Simulation summary

Calculations on a Ti atom (bonded to 5 N at 1.98 to 2.17 Å; in the electrode's outer plane) in a stack of amorphous SiO2 capacitor with TiN(001) electrodes and 1.7 excess O atoms per nm² with r²SCAN (remark: one small model of the interface) yield a Bader charge of Ti (ground state) of 1.87 e.

With r2SCAN on r2SCAN+rVV10 geometries, we obtain for a surface Ti atom (bonded to 5 O, and to O of the adsorbate; 0.7 Å below the adsorbate-free surface's top heavy atom) beside intact adsorbed HCOOH on clean anatase TiO2(101) (coverage 0.86 per nm²) a Bader charge of Ti (ground state) of 2.32 e and a Bader charge of Ti (with the core hole, counting its charge) of 2.12 e.

With r2SCAN on r2SCAN+rVV10 geometries, we obtain for a surface Ti atom (bonded to 5 O; 0.1 Å below the surface's top heavy atom; one of 8 alike) of bare tetragonal SrTiO3(001), TiO2-ended (remark: the real surface's full reconstruction is left out) a Bader charge of Ti (ground state) of 2.25 e and a Bader charge of Ti (with the core hole, counting its charge) of 2.05 e.

With r2SCAN on r2SCAN+rVV10 geometries, we obtain for a surface Ti atom (bonded to H and 8 Si, and to C of the adsorbate; level with the adsorbate-free surface's top heavy atom) beside intact adsorbed AlEt3 on clean (001) face of TiSi2 in the C54 structure (coverage 0.64 per nm²) (remark: the thin slab distorts; the surface is metastable, as it has a lower form) a Bader charge of Ti (ground state) of 1.27 e and a Bader charge of Ti (with the core hole, counting its charge) of 0.87 e.

With r2SCAN on r2SCAN+rVV10 geometries, we obtain for a surface Ti atom (bonded to 3 O, and to 2 F and Cl of the adsorbate; 1.2 Å above the adsorbate-free surface's top heavy atom) beside reacted ClF3 (split into Cl (on Ti), 2 × F (on Ti) and HF (with H from the slab, with no bond to the surface)) on O/TiN(111) (1 ML in bulk-continuation N sites, 1/3 of the O present as OH) (coverage 1.08 per nm²) (remark: an idealized termination; other products may be lower) a Bader charge of Ti (ground state) of 2.33 e and a Bader charge of Ti (with the core hole, counting its charge) of 1.98 e.

With r2SCAN on r2SCAN+rVV10 geometries, we obtain for a Ti atom (bonded to 4 N, and to O of the surface) of intact adsorbed Ti(NMe2)4 on Ru(0001)-(2×2) with 0.25 ML of O in hcp sites (coverage 0.99 per nm²) a Bader charge of Ti (ground state) of 2.07 e, a Bader charge of Ti (with the core hole, counting its charge) of 1.72 e and an adsorbate's gain of Bader electrons with the core hole (which overstates the charge transfer) of 1.03.

With r²SCAN, we obtain for interstitial Ti in amorphous Ta50Si20N30 (relaxed from the largest voids, mean over sites) (remark: a learned potential made the glass) a Bader charge of Ti (at rest) of 1.43 e, a Bader volume of Ti (at rest) of 9.6 Å³, a magnetic moment of Ti (at rest) of 0.0 μB and a distance from Ti to its nearest atom (at rest) of 2.03 Å.

With r²SCAN, we obtain for a Ti atom (bonded to 3 N at 2.07 to 2.10 Å and 2 O at 2.15 to 2.37 Å; 2.1 Å from the defect's centre; in the electrode's outer plane that the polarization points away from) at an O vacancy (1.3 Å outside the electrode's outer plane that the polarization points away from) in a stack of TiN(111)/o-Hf0.5Zr0.5O2/TiN(111) heterostructure with extra O at an areal density of 5.6 nm⁻² (remark: one small model of the interface; the oxide has a head-to-head domain wall) a Bader charge of Ti (ground state) of 1.42 e.

Calculations on a Ti atom (bonded to 5 N at 2.03 to 2.14 Å; 2.1 Å from the defect's centre; in the electrode's outer plane) at an O vacancy (2.0 Å into the amorphous HfO2 from the electrode's outer plane) in a stack of TiN(001)/a-HfO2/TiN(001) stack with r²SCAN (remark: one small model of the interface; the stack has a lower, rebuilt form) yield a Bader charge of Ti (ground state) of 1.53 e.

With r²SCAN, we obtain for an extra Ti atom in amorphous W4N (relaxed from the largest voids, mean over sites) (remark: a learned potential made the glass) a Bader charge of Ti (at rest) of 1.32 e, a Bader volume of Ti (at rest) of 9.1 Å³, a magnetic moment of Ti (at rest) of 0.0 μB and a distance from Ti to its nearest atom (at rest) of 2.04 Å.

With r2SCAN on r2SCAN+rVV10 geometries, we obtain for a Ti atom (in Cl2Ti; bonded to 2 Cl, and to 4 Ir of the surface) of the adsorbed product of the step TiCl3* → TiCl2* + Cl* (earlier: TiCl4 dissociates at its bond to Cl) on bare Ir(111) (coverage 0.98 per nm²) (remark: the product may have lower forms) a Bader charge of Ti (ground state) of 1.66 e, a Bader charge of Ti (with the core hole, counting its charge) of 1.31 e and an adsorbate's gain of Bader electrons with the core hole (which overstates the charge transfer) of 1.23.

Calculations on one Ti atom on suspended single-layer 1H-MoSe2 with a vacancy cluster of one Mo plus three nearest-neighbour Se atoms, cut from the top face (where it lands from above) with r2SCAN+rVV10 yield a Bader charge of Ti of 1.38 e, a Hirshfeld moment of Ti of 0.00 μB, a net spin moment of 0 μB, a shortest Ti-Se distance of 2.47 Å and a shortest Ti-Mo distance of 2.77 Å.

With r2SCAN+rVV10, we obtain for lone Ti atom on a substrate-free pristine 1H-MoS2 single layer (where it lands) a Bader charge of Ti of 1.24 e, a Hirshfeld moment of Ti of 2.02 μB, a net spin moment of 4 μB, a shortest Ti-S distance of 2.33 Å and a shortest Ti-Mo distance of 2.99 Å.

With r2SCAN+rVV10, we obtain for one Ti atom on free-standing monolayer h-BN with a single B vacancy (where it lands) a Bader charge of Ti of 1.58 e, a Hirshfeld moment of Ti of 0.96 μB, a net spin moment of 1 μB and a shortest Ti-N distance of 1.86 Å.

With r²SCAN, we obtain for an extra Ti atom in amorphous Ta4N (relaxed from the largest voids, mean over sites) (remark: a learned potential made the glass) a Bader charge of Ti (at rest) of 1.06 e, a Bader volume of Ti (at rest) of 10.4 Å³, a magnetic moment of Ti (at rest) of 0.0 μB and a distance from Ti to its nearest atom (at rest) of 2.20 Å.

Calculations on Ti on Al's site at the antiphase boundary on (112) in NiAl (Pm-3m) (with a shift of 1/2[11-1]) with r²SCAN yield a Bader charge of Ti (on the site nearest the fault plane) of 1.30 e, a distance from Ti to its nearest atom (on the site nearest the fault plane) of 2.446 Å, a Bader charge of Ti (far from the fault) of 1.41 e, a distance from Ti to its nearest atom (far from the fault) of 2.483 Å and a relaxation volume (far from the fault) of 3.5 Å³.

With r²SCAN, we obtain for a Ti atom (bonded to 1 O at 1.85 Å and 5 N at 2.11 to 2.34 Å; 2.0 Å from the defect's centre; in the electrode's outer plane) at an O vacancy (2.0 Å into the monoclinic ZrO2(010) from the electrode's outer plane) in a stack of monoclinic ZrO2(010) slab contacted on both sides by TiN(001), with a surplus of 5.5 O atoms nm⁻² (remark: one small model of the interface; includes a wider rearrangement of the stack; atoms move off their sites; the defect has rebonded away from its first site) a Bader charge of Ti (ground state) of 2.06 e.

Calculations on a Ti atom (bonded to 4 F) of gaseous titanium tetrafluoride (TiF4) (isolated molecule) with r2SCAN on r2SCAN+rVV10 geometries yield a Bader charge of Ti (ground state) of 2.39 e and a Bader charge of Ti (with the core hole, counting its charge) of 2.29 e.